Simulation summary

[DFT (LDA)] tetragonal SrAuO2 (No. 123): near-Fermi-level density of states (DOS, window half-width ≈ 0.2 eV) = 0.121 states/eV per atom
[r²SCAN+rVV10] Fe2B (I4/mcm), -2.4% biaxial strain in the (001) plane: net magnetization = 1.51 μ_B/atom; vs experimental value: unstrained Fe2B (I4/mcm): saturation moment per atom 1.27 μB (extrapolated to 0 K)
[DFT-PBEsol] Fe2Al3Ga (Fd-3m), on the lattice of Fe2Al3Si: near-Fermi-level density of states (DOS, window half-width ≈ 0.4 eV) = 0.648 states/eV per atom
[hybrid DFT (HSE06)] cubic Pd6BBi2 (No. 225): volume per atom = 16.5 Å³ per atom
[DFT (r2SCAN)] rhombohedral Rb3K2CuAsP (No. 160): volume per atom = 31.8 Å³ per atom
[PBEsol+DMFT] tetragonal GdNi2P2 (No. 139), +0.8% uniaxial strain along [100]: highest long-lived on-site d-electron moment in the paramagnetic (PM) phase = 0.025 μB, largest instantaneous d-shell magnetic moment = 0.967 μB, quasiparticle mass enhancement = 1.148
[PBEsol+DMFT] orthorhombic MnB2 (manganese diboride) (No. 59): highest long-lived on-site d-electron moment in the paramagnetic (PM) phase = 0.410 μB, largest instantaneous d-shell magnetic moment = 1.901 μB, quasiparticle mass enhancement = 1.525
[DFT (r2SCAN)] trigonal BaLaPd2P2 (No. 164), -1.2% biaxial strain in the (0001) plane: ε_zz (z normal to the (0001) plane) = 0.814 %
[DFT-PBEsol] tetragonal Mg2CdZnTe4 (No. 121), +1% biaxial strain in the (001) plane: volume per atom = 32.4 Å³ per atom
[PET-MAD-S 1.6 (machine-learned potential)] orthorhombic WIr5 (No. 38): ΔH_f = -0.14 eV per atom
[PBEsol+DMFT] RuInO4 (P21/c), +3% biaxial strain in the (001) plane: highest long-lived on-site d-electron moment in the paramagnetic (PM) phase = 2.314 μB, largest instantaneous d-shell magnetic moment = 2.649 μB
[DFT (r2SCAN)] rhombohedral Ag3SO3F3 (No. 146): ΔH_f = -1.02 eV per atom